First-principles data

With HSE06, we obtain for a S-on-O substitution adjacent to a Ba-on-Hf substitution in monoclinic HfO2 (remark: Ba_Hf–S_O(+4) may not be converged; the host may rearrange around Ba_Hf(0)) a pairing energy for (Ba_Hf–S_O)•••• formed from Ba_Hf× + S_O•••• (positive means attraction) of 4.05 eV.
With HSE06, we obtain for a La-on-Zr substitution adjacent to a Ga-on-Hf substitution in monoclinic HfZrO4 [Pc] (an ordered alloy) a pairing energy for Fermi energy at mid-gap (positive means attraction) of 0.06 eV.
With PBE0, we obtain for a Si vacancy adjacent to a F-on-O substitution in low quartz (SiO2) (remark: the host may rearrange around v_Si(-2)) a pairing energy for (F_O–V_Si)′ formed from F_O• + V_Si′′ (positive means attraction) of 5.26 eV.
Calculations on F on O's site next to F on O's site in beta-Ga2O3 [C2/m] with HSE06 yield a pairing energy for Fermi level at the host's own trapped hole's level (positive means attraction) of -0.26 eV, a pairing energy for Fermi energy at mid-gap (positive means attraction) of -0.26 eV, a pairing energy for Fermi energy at the conduction band edge (positive means attraction) of -0.26 eV and a pairing energy for neutral defects (positive means attraction) of -0.26 eV.